Simulation summary

the study of adsorption in HSE06+D4 (starting from r2SCAN's structures) run on Nb₃Tc in Fm3̄m, (110) surface finished: O adsorption energy (HSE06+D4) = -2.325 eV
the study of adsorption in HSE06+D4 (starting from r2SCAN+rVV10's structures) run on Ag₂CdGeTeS₃ in Cm, (010) surface finished: O adsorption energy (HSE06+D4) = 1.44 eV, S adsorption energy (HSE06+D4) = 0.19 eV, HSE06+D4 adsorption energy difference (O minus S) = 1.247 eV
the study of adsorption in HSE06+D4 (starting from r2SCAN+rVV10's structures) run on AgCdAlTe₃ in C222₁, (011) surface finished: O adsorption energy (HSE06+D4) = 0.80 eV, HSE06+D4 adsorption energy difference (O minus S) = 0.778 eV
the study of adsorption in HSE06+D4 (starting from r2SCAN's structures) run on NbCoSi in Pnma, (210) surface finished: O adsorption energy (HSE06+D4) = -1.36 eV
the study of adsorption in HSE06+D4 (starting from r2SCAN+rVV10's structures) run on BaLaCuTe3 in Pnma, (101) surface finished: O adsorption energy (HSE06+D4) = 0.77 eV, S adsorption energy (HSE06+D4) = -0.64 eV, HSE06+D4 adsorption energy difference (O minus S) = 1.408 eV
the study of adsorption in HSE06+D4 (starting from r2SCAN's structures) run on Ta₂V₃C₄ in C2/m, (312̄) surface finished: O adsorption energy (HSE06+D4) = -1.27 eV
the study of adsorption in HSE06+D4 (starting from r2SCAN's structures) run on ZrNb₂C₂ in Immm, (103) surface finished: O adsorption energy (HSE06+D4) = -2.75 eV
the study of adsorption in HSE06+D4 (starting from r2SCAN+rVV10's structures) run on B20 RuGe, (110) surface finished: O adsorption energy (HSE06+D4) = -0.02 eV, S adsorption energy (HSE06+D4) = -2.45 eV, HSE06+D4 adsorption energy difference (O minus S) = 2.431 eV
the study of adsorption in HSE06+D4 (starting from r2SCAN's structures) run on Ni₃Ga₇ in Im3̄m, (111) surface finished: O adsorption energy (HSE06+D4) = 0.20 eV, N adsorption energy (HSE06+D4) = 0.46 eV, HSE06+D4 adsorption energy difference (N minus O) = 0.26 eV